DFT results

r2SCAN meta-GGA gives a neutral Cu vacancy in MgCu4Sn (F-43m) (24-atom cell) an average outward breathing displacement of the defect's nearest neighbours of -0.034 Å and a maximum atomic displacement in the host lattice of 0.044 Å.
GGA-PBE gives the Vac_N× defect in TiN (32-atom cell) an average outward breathing displacement of the defect's nearest neighbours of 0.092 Å and a maximum atomic displacement in the host lattice of 0.092 Å.
GGA-PBEsol predicts that the Sb_Ni× defect in NiSbSe4 (P2/m, No. 10) (24-atom cell) has an average outward breathing displacement of the defect's nearest neighbours of 0.302 Å and a maximum atomic displacement in the host lattice of 0.343 Å.
r2SCAN meta-GGA predicts that the Vac_Mo× defect in Ti2MoSi6 (C222, No. 21) (36-atom cell) has an average outward breathing displacement of the defect's nearest neighbours of -0.042 Å and a maximum atomic displacement in the host lattice of 0.120 Å.
GGA-PBE predicts that the Vac_Ge× defect (next to 6 Fe and 3 Sc) in ScFeGe (P31m, No. 157) (27-atom cell) has an average outward breathing displacement of the defect's nearest neighbours of -0.135 Å and a maximum atomic displacement in the host lattice of 0.442 Å.
GGA-PBEsol predicts that a neutral P vacancy in AlGa3PAs2Sb (P1) (32-atom cell) has an average outward breathing displacement of the defect's nearest neighbours of -0.212 Å and a maximum atomic displacement in the host lattice of 0.930 Å.
PBE+D3(BJ) gives the P_Te× defect (site 2 of 2) in P4Te3 (R-3m, No. 166) (28-atom cell) an average outward breathing displacement of the defect's nearest neighbours of -0.200 Å and a maximum atomic displacement in the host lattice of 0.356 Å.
GGA-PBEsol predicts that the Al_Ni× defect in Ni2Al5 (C2/m, No. 12) (28-atom cell) has an average outward breathing displacement of the defect's nearest neighbours of 0.029 Å and a maximum atomic displacement in the host lattice of 0.325 Å.
GGA-PBEsol gives a neutral Cu vacancy (14-fold site) in NiCu3Al4 (Pmmm) (32-atom cell) an average outward breathing displacement of the defect's nearest neighbours of -0.036 Å and a maximum atomic displacement in the host lattice of 0.125 Å.
r2SCAN meta-GGA predicts that a neutral Hf vacancy in Cu2HfP2 (P-3m1) (30-atom cell) has an average outward breathing displacement of the defect's nearest neighbours of -0.018 Å and a maximum atomic displacement in the host lattice of 0.051 Å.
GGA-PBEsol predicts that the Ge_Si× defect (site 1 of 2) in SnGeSiN4 (Pm, No. 6) (28-atom cell) has an average outward breathing displacement of the defect's nearest neighbours of 0.081 Å and a maximum atomic displacement in the host lattice of 0.091 Å.
GGA-PBEsol gives the Vac_Al× defect in TiSi2-type RuAl2 (24-atom cell) an average outward breathing displacement of the defect's nearest neighbours of -0.080 Å and a maximum atomic displacement in the host lattice of 0.276 Å.
r2SCAN meta-GGA predicts that the Vac_Sr× defect in SrB6 (Pm-3m, No. 221) (56-atom cell) has an average outward breathing displacement of the defect's nearest neighbours of -0.012 Å and a maximum atomic displacement in the host lattice of 0.013 Å.
GGA-PBE predicts that the Vac_O× defect (site 3 of 4) in HfSn2GeO8 (Cmm2, No. 35) (24-atom cell) has an average outward breathing displacement of the defect's nearest neighbours of -0.152 Å and a maximum atomic displacement in the host lattice of 0.649 Å.
GGA-PBEsol gives a neutral O vacancy (6-fold site) in NaLiAl2O4 (C2/m) (32-atom cell) an average outward breathing displacement of the defect's nearest neighbours of 0.014 Å and a maximum atomic displacement in the host lattice of 0.105 Å.
GGA-PBEsol predicts that a neutral Au-on-Li antisite (next to 8 Li) in Li3Au (Fm-3m) (32-atom cell) has an average outward breathing displacement of the defect's nearest neighbours of -0.061 Å and a maximum atomic displacement in the host lattice of 0.061 Å.
GGA-PBEsol gives the Vac_Zr× defect in ZrN (P63/mmc, No. 194) (36-atom cell) an average outward breathing displacement of the defect's nearest neighbours of 0.104 Å and a maximum atomic displacement in the host lattice of 0.107 Å.
GGA-PBE gives the Vac_Sc× defect in ScNbO4 (Pmc21, No. 26) (24-atom cell) an average outward breathing displacement of the defect's nearest neighbours of 0.061 Å and a maximum atomic displacement in the host lattice of 0.164 Å.
r2SCAN meta-GGA predicts that the Vac_Cu× defect in C15 MgCu2 (24-atom cell) has an average outward breathing displacement of the defect's nearest neighbours of -0.041 Å and a maximum atomic displacement in the host lattice of 0.041 Å.
GGA-PBE gives the Vac_O× defect (site 2 of 3) in BaSrTi2O6 (Imm2, No. 44) (30-atom cell) an average outward breathing displacement of the defect's nearest neighbours of 0.079 Å and a maximum atomic displacement in the host lattice of 0.121 Å.
GGA-PBEsol predicts that a neutral Sb vacancy (site 3 of 6) in InGa2Sb3 (P1) (24-atom cell) has an average outward breathing displacement of the defect's nearest neighbours of -0.334 Å and a maximum atomic displacement in the host lattice of 0.812 Å.
r2SCAN meta-GGA predicts that the Vac_K× defect (site 2 of 3) in K6Si2O7 (P21/c, No. 14) (30-atom cell) has an average outward breathing displacement of the defect's nearest neighbours of 0.157 Å and a maximum atomic displacement in the host lattice of 0.439 Å.
GGA-PBEsol predicts that the Vac_O× defect in cuprite Cu2O (24-atom cell) has an average outward breathing displacement of the defect's nearest neighbours of -0.322 Å and a maximum atomic displacement in the host lattice of 0.322 Å.
GGA-PBEsol predicts that a neutral Ga vacancy in AlGaN2 (Cm) (under -1% of biaxial strain in the (11-20) plane, 32-atom cell) has an average outward breathing displacement of the defect's nearest neighbours of 0.123 Å and a maximum atomic displacement in the host lattice of 0.146 Å.